{"compound": "ZrHfSb", "space_group": "Pnma, No. 62", "method": "r2SCAN", "density of states at the Fermi level [per eV per atom]": 0.75}
{"compound": "Rh3In2Ga", "space_group": "Cmmm", "method": "r2SCAN", "4s-projected electron count per Ga site in the occupied bands": 1.0, "Ga 4s-band center vs. E_F (occupied states) [eV]": -7.68, "4p-projected electron count per Ga site in the occupied bands": 2.0, "Ga 4p-band center vs. E_F (occupied states) [eV]": -4.28}
{"compound": "Gd[B(OH)4](SO4)·2H2O", "space_group": "P21/m", "method": "r²SCAN+rVV10", "hole effective mass at 3° from the c axis [m0]": 7.3, "effective hole mass parallel to b [m0]": 16}
{"compound": "Tc2P3", "space_group": "C2/m, No. 12", "method": "r2SCAN", "interband ε_2 at 3 eV": 15, "interband ε_2 at 5 eV": 19}
{"compound": "Hg2SnSiAs4", "space_group": "I-4", "method": "r²SCAN+rVV10", "solar absorptance of an opaque sample [%]": 57, "T_lum (film thickness 10 nm) [%]": 32, "hyperbolic bandwidth [eV]": 0.00, "average interband ε₂ between 800 and 2500 nm": 5.9}
{"compound": "beta-ZrI2", "method": "r²SCAN+rVV10", "electron effective mass along a [m0]": 0.44, "electron mass parallel to the b-axis [m0]": 2.0}
{"compound": "ZnCo2FeC", "space_group": "C2/m, No. 12", "method": "r2SCAN", "plasma frequency [eV]": 2.29, "root mean square (RMS) electron velocity on the Fermi surface [×10⁵ m/s]": 2.63, "product of electrical resistivity ρ and carrier mean free path λ [×10⁻¹⁶ Ω m²]": 26.4, "ħω_p,min [eV]": 1.95, "largest principal plasma frequency [eV]": 2.55, "ρλ product along the best axis [×10⁻¹⁶ Ω m²]": 20.8}
{"compound": "Hg2BaF8", "space_group": "C2, No. 5", "method": "r2SCAN", "absolute local spin moment on Hg including SOC [μB]": 0.33, "absolute local spin moment on F including SOC [μB]": 0.16}
{"compound": "ordered CdTe0.75Se0.25", "space_group": "P-43m, No. 215", "method": "r²SCAN+rVV10", "average atomic basin volume of cadmium from Bader analysis [Å³]": 24.0, "average atomic basin volume of tellurium from Bader analysis [Å³]": 44.0, "average atomic basin volume of selenium from Bader analysis [Å³]": 36.0}
{"compound": "Sn4PtSr", "space_group": "Cmcm, No. 63", "method": "r2SCAN", "hyperbolic bandwidth [eV]": 0.00, "average interband ε₂ between 800 and 2500 nm": 49}
{"compound": "Ag4Y3La", "space_group": "P4/mmm, No. 123", "method": "r2SCAN", "shortest Y–Ag bond length [Å]": 3.10, "shortest La–Ag bond length [Å]": 3.33}
{"compound": "PtMo3N", "space_group": "Pm-3m, No. 221", "method": "r2SCAN", "average Mo Bader charge [e]": 0.98, "average Pt Bader charge [e]": -1.28, "average N Bader charge [e]": -1.65}
{"compound": "Ca2Mn2C2N", "space_group": "C2/m", "method": "r2SCAN", "single-crystal elastic constant C46 [GPa]": 6.8}
{"compound": "V3Mn3Si2", "space_group": "R32", "method": "r2SCAN", "net magnetization [Bohr magnetons per atom]": 0.3}
{"compound": "In3Zn2Y3", "space_group": "Cmcm, No. 63", "method": "r2SCAN", "formation energy per atom [eV per atom]": -0.6}
{"compound": "K3HoSi2O7", "space_group": "P63/mcm", "method": "r²SCAN shifted to the HSE06 gap", "static refractive index n(0)": 1.61, "electronic dielectric constant": 2.59, "RI at 589 nm": 1.62, "static electronic birefringence": 0.000, "birefringence at 589 nm": 0.001, "Abbe's number": 62}